First-principles data

## the gas-phase dissociation RuHF2⁺ → RuF2⁺ + H
ωB97M-V//ωB97X-D3(BJ) results
remark: not checked against measurements
ΔE of dissociation at 0 K: 2.03 eV